Computed values

bare W(110), reaction [CH3O3S]* + HfCp(NMe2)3 → NMe2* + [CH3O3S]Hf(C5H5)(NMe2)2* (HfCp(NMe2)3 = (cyclopentadienyl)tris(dimethylamido)hafnium) at a full inhibitor layer of methanesulfonic acid (bound by MeSO3H → CH3SO3* + ½ H2; 6.1 per nm²), 1.48 nm² cell, gas at 10 Pa | transition-state theory on rev-vdW-DF2//r2SCAN+rVV10 (remark: not checked against measurements; from a constrained structure, not a true saddle; the final products' energy is unknown; with estimated vibrations) | common logarithm of the net per-site reaction rate in s⁻¹ at 150 °C, competition from other reactions ignored: -110.8 | common logarithm of the net per-site reaction rate in s⁻¹ at 250 °C, competition from other reactions ignored: -91.0 | common logarithm of the net per-site reaction rate in s⁻¹ at 350 °C, competition from other reactions ignored: -77.5
amorphous Al2O3 with 7.2 OH per 100 Å² of surface, reaction O-[C3H9Si]* + MoO2Cl2 → O-MoOCl2(O[C3H9Si])* at a full inhibitor layer of (diethylamino)trimethylsilane (bound by SiMe3(NEt2) + H* → SiC3H9* + C4H11N; 2.7 per nm²), A = 1.11 nm², P = 10 Pa | transition-state theory on ωB97M-V//r2SCAN+rVV10 (remark: not checked against measurements; one patch of a glass that a learned potential made; the product can fall back, so it assumes a further step that takes 1 s; the slab has a lower form; with estimated vibrations) | common logarithm of the net per-site reaction rate in s⁻¹ at 250 °C, competition from other reactions ignored: -9.7 | common logarithm of the net per-site reaction rate in s⁻¹ at 400 °C, competition from other reactions ignored: -10.6 | common logarithm of the net per-site reaction rate in s⁻¹ at 550 °C, competition from other reactions ignored: -11.3
bare (110) face of molybdenum, reaction MoO2Cl2 → MoO2Cl* + Cl* at a full inhibitor layer of (dimethylamino)trimethylsilane (bound by SiMe3(NMe2) → SiC5H14N* + ½ H2; 2.0 per nm²), A = 1.54 nm², P = 10 Pa | transition-state theory on rev-vdW-DF2//r2SCAN+rVV10 (remark: not checked against measurements; an upper limit; the inhibitors move aside, over an unknown barrier; with estimated vibrations) | common logarithm of the net per-site reaction rate in s⁻¹ at 250 °C, competition from other reactions ignored: 4.2 | common logarithm of the net per-site reaction rate in s⁻¹ at 400 °C, competition from other reactions ignored: 4.2 | common logarithm of the net per-site reaction rate in s⁻¹ at 550 °C, competition from other reactions ignored: 4.1
bare (111) face of copper, reaction Hf(NO3)4 → HfN4O12* (with its ring open) at a full inhibitor layer of acetylacetone (enol) (bound by Hacac → C5H7O2* + ½ H2; 2.7 per nm²), less one molecule per cell,, A = 1.48 nm², P = 10 Pa | transition-state theory on optB88-vdW//r2SCAN+rVV10 (remark: not checked against measurements; an upper limit; with estimated vibrations) | common logarithm of the net per-site reaction rate in s⁻¹ at 150 °C, competition from other reactions ignored: 4.1 | common logarithm of the net per-site reaction rate in s⁻¹ at 250 °C, competition from other reactions ignored: 4.0 | common logarithm of the net per-site reaction rate in s⁻¹ at 350 °C, competition from other reactions ignored: 4.0
H/Ru(0001) (θ = 1 ML, fcc hollows), reaction H2 → H* + H*, A = 1.01 nm², P = 10 Pa | transition-state theory on rev-vdW-DF2//r2SCAN+rVV10 (remark: r2SCAN+rVV10 missed its lab check on barriers; assumes that the H is carried off; the product is barely a minimum) | common logarithm of the net per-site reaction rate in s⁻¹ at 150 °C, competition from other reactions ignored: -6.8 | common logarithm of the net per-site reaction rate in s⁻¹ at 250 °C, competition from other reactions ignored: -4.9 | common logarithm of the net per-site reaction rate in s⁻¹ at 350 °C, competition from other reactions ignored: -3.6 | common logarithm of the net per-site reaction rate in s⁻¹ at 450 °C, competition from other reactions ignored: -3.0
amorphous Si3N4 with surface densities of 4.3 NH2 and 4.3 NH per nm², reaction HexSH → C6H13S* + H* (by S-H scission, opening one of the surface's Si-N bonds; HexSH = hexanethiol), A = 1.16 nm², P = 10 Pa | transition-state theory on ωB97M-V//r2SCAN+rVV10 (remark: r2SCAN+rVV10 missed its lab check on sticking probabilities; its edge-sharing tetrahedra may be unusually reactive; one patch of a glass that a learned potential made; the product can fall back, so it assumes a further step that takes 1 s; the slab has a lower form; with estimated vibrations) | common logarithm of the net per-site reaction rate in s⁻¹ at 150 °C, competition from other reactions ignored: -5.6 | common logarithm of the net per-site reaction rate in s⁻¹ at 250 °C, competition from other reactions ignored: -7.4 | common logarithm of the net per-site reaction rate in s⁻¹ at 350 °C, competition from other reactions ignored: -8.7 | common logarithm of the net per-site reaction rate in s⁻¹ at 450 °C, competition from other reactions ignored: -9.6
amorphous HfO2 with 6.7 OH per nm², reaction O-H* + HfCp(NMe2)3 → O-Hf(C5H5)(NMe2)2* + HNMe2 (HfCp(NMe2)3 = (cyclopentadienyl)tris(dimethylamido)hafnium) at a full inhibitor layer of pyrrole (bound by pyrrole + OH* → C4H4N* + H2O; 3.3 per nm²), 1.19 nm² cell, gas at 10 Pa | transition-state theory on r2SCAN+rVV10 (remark: not checked against measurements; a surface atom is drawn up, over an unknown barrier; one patch of a glass that a learned potential made; other bonds change too; with estimated vibrations) | common logarithm of the net per-site reaction rate in s⁻¹ at 150 °C, competition from other reactions ignored: -16.4 | common logarithm of the net per-site reaction rate in s⁻¹ at 250 °C, competition from other reactions ignored: -14.7 | common logarithm of the net per-site reaction rate in s⁻¹ at 350 °C, competition from other reactions ignored: -13.5
amorphous SiO2 with 4.1 OH per 100 Å² of surface, reaction [C2H3O2]* + AlMe3 → Me* + [C2H3O2]AlMe2 (AlMe3 = trimethylaluminium) at a full inhibitor layer of acetic acid (bound by AcOH + OH* → C2H3O2* + H2O; 3.4 per nm²), A = 1.45 nm², P = 10 Pa | transition-state theory on ωB97M-V//r2SCAN+rVV10 (remark: not checked against measurements; from a constrained structure, not a true saddle; one patch of a glass that a learned potential made; the slab has a lower form; with estimated vibrations) | common logarithm of the net per-site reaction rate in s⁻¹ at 150 °C, competition from other reactions ignored: -1.4 | common logarithm of the net per-site reaction rate in s⁻¹ at 250 °C, competition from other reactions ignored: -1.3 | common logarithm of the net per-site reaction rate in s⁻¹ at 350 °C, competition from other reactions ignored: -1.3
OH-terminated a-WO3 (4.1 OH/nm²) as a model for tungsten native oxide, reaction MoF6 → MoF5* + F*, A = 1.46 nm², P = 10 Pa | transition-state theory on ωB97M-V//r2SCAN+rVV10 (remark: r2SCAN+rVV10 missed its lab check on sticking probabilities; from a constrained structure, not a true saddle; one patch of a glass that a learned potential made; the product can fall back, so it assumes a further step that takes 1 s; with estimated vibrations) | common logarithm of the net per-site reaction rate in s⁻¹ at 150 °C, competition from other reactions ignored: -1.6 | common logarithm of the net per-site reaction rate in s⁻¹ at 250 °C, competition from other reactions ignored: -3.7 | common logarithm of the net per-site reaction rate in s⁻¹ at 350 °C, competition from other reactions ignored: -5.2 | common logarithm of the net per-site reaction rate in s⁻¹ at 450 °C, competition from other reactions ignored: -6.2
NH2/OH/NH-terminated amorphous Si2N2O (1.7, 3.4 and 3.4 groups/nm², respectively), reaction NH2* + aniline → NHPh* + NH3, A = 1.18 nm², P = 10 Pa | transition-state theory on optB88-vdW//r2SCAN+rVV10 (remark: r2SCAN+rVV10 missed its lab check on sticking probabilities; a lower path may exist; its edge-sharing tetrahedra may be unusually reactive; one patch of a glass that a learned potential made; the slab has a lower form) | common logarithm of the net per-site reaction rate in s⁻¹ at 150 °C, competition from other reactions ignored: -10.2 | common logarithm of the net per-site reaction rate in s⁻¹ at 250 °C, competition from other reactions ignored: -8.6 | common logarithm of the net per-site reaction rate in s⁻¹ at 350 °C, competition from other reactions ignored: -7.5 | common logarithm of the net per-site reaction rate in s⁻¹ at 450 °C, competition from other reactions ignored: -6.6
Cu2O(100) with 5.6 bridging OH per nm² (a model of copper's native oxide), reaction O-[C4H12NSi]* + MoCl5 → O-MoCl4* + [C4H12NSi]Cl at a full inhibitor layer of bis(dimethylamino)dimethylsilane (bound by SiMe2(NMe2)2 + H* → SiC4H12N* + C2H7N; 1.4 per nm²), 1.43 nm² cell, gas at 10 Pa | transition-state theory on optB88-vdW//r2SCAN+rVV10 (remark: not checked against measurements; with estimated vibrations) | common logarithm of the net per-site reaction rate in s⁻¹ at 250 °C, competition from other reactions ignored: -6.2 | common logarithm of the net per-site reaction rate in s⁻¹ at 400 °C, competition from other reactions ignored: -1.9 | common logarithm of the net per-site reaction rate in s⁻¹ at 550 °C, competition from other reactions ignored: -0.9
amorphous Ta2O5 with 4.7 OH per 100 Å² of surface, reaction C6H6N* + H2O → aniline + OH* at a full inhibitor layer of aniline (bound by aniline + OH* → C6H6N* + H2O; 3.9 per nm²), A = 1.27 nm², P = 10 Pa | transition-state theory on r2SCAN+rVV10 (remark: this method missed its lab check on layers' densities and losses; one patch of a glass that a learned potential made; the loss may only thin the layer; the slab has a lower form) | common logarithm of the net per-site reaction rate in s⁻¹ at 150 °C, competition from other reactions ignored: 3.4 | common logarithm of the net per-site reaction rate in s⁻¹ at 250 °C, competition from other reactions ignored: 3.8 | common logarithm of the net per-site reaction rate in s⁻¹ at 350 °C, competition from other reactions ignored: 3.3 | common logarithm of the net per-site reaction rate in s⁻¹ at 450 °C, competition from other reactions ignored: 3.0
bare TiN(100) surface, reaction iPrOH → C3H7O* + H* (by C-H scission, with the H going to the surface's N; iPrOH = isopropanol), A = 1.16 nm², P = 10 Pa | transition-state theory on rev-vdW-DF2//r2SCAN+rVV10 (remark: this method missed its lab check on sticking probabilities; its electronic state is in doubt; the product can fall back, so it assumes a further step that takes 1 s; with estimated vibrations) | common logarithm of the net per-site reaction rate in s⁻¹ at 150 °C, competition from other reactions ignored: -16.7 | common logarithm of the net per-site reaction rate in s⁻¹ at 250 °C, competition from other reactions ignored: -15.9 | common logarithm of the net per-site reaction rate in s⁻¹ at 350 °C, competition from other reactions ignored: -15.4 | common logarithm of the net per-site reaction rate in s⁻¹ at 450 °C, competition from other reactions ignored: -15.0
hydroxylated monoclinic ZrO2(-111), with 4.5 bridging OH per nm², reaction C3H9OSi* + H2 → C3H10OSi + H* at a full inhibitor layer of (dimethylamino)trimethylsilane (bound by SiMe3(NMe2) + H* → SiC3H9* + C2H7N; 3.0 per nm²), 1.33 nm² cell, gas at 10 Pa | transition-state theory on HSE06-D3(BJ)//r2SCAN+rVV10 (remark: r2SCAN+rVV10 missed its lab check on layers' densities and losses; a higher saddle may lie on the way; a lower path may exist) | common logarithm of the net per-site reaction rate in s⁻¹ at 150 °C, competition from other reactions ignored: -17.6 | common logarithm of the net per-site reaction rate in s⁻¹ at 250 °C, competition from other reactions ignored: -12.6 | common logarithm of the net per-site reaction rate in s⁻¹ at 350 °C, competition from other reactions ignored: -9.3 | common logarithm of the net per-site reaction rate in s⁻¹ at 450 °C, competition from other reactions ignored: -6.9